Computed values

1. wurtzite AlN (P63mc), Ge on Al's site next to a vacancy of N, in its lowest form at each charge: HSE06 (remark: not checked against measurements) relaxation volume in charge state 0 1.6 Å^3, slope of the defect formation energy versus biaxial strain in the (001) plane (tensile positive) for charge state 0 184 meV/%, formation energy change per unit tensile strain under [100] uniaxial stress, defect charge 0 65 meV/%